Simulation summary

monoclinic ZrO2(001) hydroxylated to 7.5 bridged OH groups/nm², surface O atom (bonded to 2 Zr, and to Hf of the adsorbate; 0.3 Å below the adsorbate-free surface's top heavy atom) beside the adsorbed product of the step O-Hf(C5H5)(NMe2)2* + H2O → O-Hf(C5H5)(NMe2)(OH)* + HNMe2 (earlier: HfCp(NMe2)3 binds at O-H and loses NMe2 as HNMe2), adsorbate coverage of 0.93 per nm² by r2SCAN+rVV10 (remark: the product may have lower forms) -> shortest O–Zr bond length 2.02 Å, longest O–Zr bond 2.11 Å, length of the O-Hf bond to the adsorbed species 2.26 Å